Computed values

[r2SCAN] YV2Co10 (Immm): plasma energy ħω_p = 2.34 eV, Fermi-surface rms average of v_F = 1.80 ×10⁵ m/s, ρλ = 19.1 ×10⁻¹⁶ Ω m², minimum plasma frequency = 2.09 eV, Drude plasma energy (maximum over directions) = 2.65 eV, ρ × λ (best axis) = 16.3 ×10⁻¹⁶ Ω m²
[r2SCAN+rVV10] Cu5SeS2 (I4/mmm): plasma energy ħω_p = 2.95 eV, Fermi-surface rms average of v_F = 3.33 ×10⁵ m/s, ρλ = 19.9 ×10⁻¹⁶ Ω m², minimum plasma frequency = 1.44 eV, Drude plasma energy (maximum over directions) = 3.47 eV, ρ × λ (best axis) = 15.0 ×10⁻¹⁶ Ω m²
[r2SCAN] tetragonal AuNi2Sc3 (P4/mmm): plasma energy ħω_p = 5.97 eV, Fermi-surface rms average of v_F = 5.82 ×10⁵ m/s, ρλ = 8.37 ×10⁻¹⁶ Ω m², minimum plasma frequency = 5.46 eV, Drude plasma energy (maximum over directions) = 6.21 eV, ρ × λ (best axis) = 7.95 ×10⁻¹⁶ Ω m²
[r2SCAN] tetragonal Zn2Rh3Fe (P4/mmm): plasma energy ħω_p = 5.16 eV, Fermi-surface rms average of v_F = 6.95 ×10⁵ m/s, ρλ = 12.9 ×10⁻¹⁶ Ω m², minimum plasma frequency = 3.01 eV, Drude plasma energy (maximum over directions) = 5.95 eV, ρ × λ (best axis) = 9.66 ×10⁻¹⁶ Ω m²
[r2SCAN] tetragonal In3Pd12W (P4/mmm): plasma energy ħω_p = 2.91 eV, Fermi-surface rms average of v_F = 3.56 ×10⁵ m/s, ρλ = 23.4 ×10⁻¹⁶ Ω m², minimum plasma frequency = 1.66 eV, Drude plasma energy (maximum over directions) = 3.36 eV, ρ × λ (best axis) = 17.7 ×10⁻¹⁶ Ω m²
[r2SCAN] tetragonal Co5Si (P4/mmm): plasma energy ħω_p = 5.52 eV, Fermi-surface rms average of v_F = 4.59 ×10⁵ m/s, ρλ = 8.75 ×10⁻¹⁶ Ω m², minimum plasma frequency = 5.14 eV, Drude plasma energy (maximum over directions) = 5.71 eV, ρ × λ (best axis) = 7.07 ×10⁻¹⁶ Ω m²
[r2SCAN] monoclinic Bi4Pd4Zr3 (Pm): plasma energy ħω_p = 1.91 eV, Fermi-surface rms average of v_F = 3.22 ×10⁵ m/s, ρλ = 45.6 ×10⁻¹⁶ Ω m², minimum plasma frequency = 1.22 eV, Drude plasma energy (maximum over directions) = 2.32 eV, ρ × λ (best axis) = 32.1 ×10⁻¹⁶ Ω m²
[r2SCAN] Nb14IrPt (Cmmm): plasma energy ħω_p = 5.14 eV, Fermi-surface rms average of v_F = 4.67 ×10⁵ m/s, ρλ = 9.52 ×10⁻¹⁶ Ω m², minimum plasma frequency = 4.55 eV, Drude plasma energy (maximum over directions) = 5.78 eV, ρ × λ (best axis) = 7.75 ×10⁻¹⁶ Ω m²
[r2SCAN] CaY4 (I4/m): plasma energy ħω_p = 1.73 eV, Fermi-surface rms average of v_F = 2.11 ×10⁵ m/s, ρλ = 37.0 ×10⁻¹⁶ Ω m², minimum plasma frequency = 1.23 eV, Drude plasma energy (maximum over directions) = 2.43 eV, ρ × λ (best axis) = 18.6 ×10⁻¹⁶ Ω m²
[r2SCAN] cubic Sc4O (Pm-3m): plasma energy ħω_p = 2.79 eV, Fermi-surface rms average of v_F = 3.08 ×10⁵ m/s, ρλ = 20.3 ×10⁻¹⁶ Ω m², degree of spin polarization of the current = 23 %
[r2SCAN] monoclinic ZnCo2Sc2 (C2/c): plasma energy ħω_p = 1.94 eV, Fermi-surface rms average of v_F = 2.13 ×10⁵ m/s, ρλ = 29.8 ×10⁻¹⁶ Ω m², minimum plasma frequency = 1.70 eV, Drude plasma energy (maximum over directions) = 2.18 eV, ρ × λ (best axis) = 24.4 ×10⁻¹⁶ Ω m²
[r2SCAN] rhombohedral Ir7La3Ge2 (R-3m): plasma energy ħω_p = 2.48 eV, Fermi-surface rms average of v_F = 2.50 ×10⁵ m/s, ρλ = 21.4 ×10⁻¹⁶ Ω m², minimum plasma frequency = 2.37 eV, Drude plasma energy (maximum over directions) = 2.71 eV, ρ × λ (best axis) = 19.8 ×10⁻¹⁶ Ω m²
[r2SCAN] tetragonal Fe5TaZr4 (P4/mmm): plasma energy ħω_p = 3.14 eV, Fermi-surface rms average of v_F = 3.58 ×10⁵ m/s, ρλ = 19.1 ×10⁻¹⁶ Ω m², minimum plasma frequency = 2.65 eV, Drude plasma energy (maximum over directions) = 3.36 eV, ρ × λ (best axis) = 16.8 ×10⁻¹⁶ Ω m²
[r2SCAN] RhZn2 (Pnma): plasma energy ħω_p = 4.60 eV, Fermi-surface rms average of v_F = 5.83 ×10⁵ m/s, ρλ = 14.1 ×10⁻¹⁶ Ω m², minimum plasma frequency = 3.41 eV, Drude plasma energy (maximum over directions) = 5.43 eV, ρ × λ (best axis) = 10.6 ×10⁻¹⁶ Ω m²
[r2SCAN+U] tetragonal Cr2GaO6 (P4_2/mnm): plasma energy ħω_p = 1.39 eV, Fermi-surface rms average of v_F = 1.50 ×10⁵ m/s, ρλ = 41.3 ×10⁻¹⁶ Ω m², minimum plasma frequency = 1.30 eV, Drude plasma energy (maximum over directions) = 1.57 eV, ρ × λ (best axis) = 34.3 ×10⁻¹⁶ Ω m²
[r2SCAN] monoclinic In2Zn3Pd4 (C2/m): plasma energy ħω_p = 6.93 eV, Fermi-surface rms average of v_F = 10.4 ×10⁵ m/s, ρλ = 11.1 ×10⁻¹⁶ Ω m², minimum plasma frequency = 5.67 eV, Drude plasma energy (maximum over directions) = 8.35 eV, ρ × λ (best axis) = 7.80 ×10⁻¹⁶ Ω m²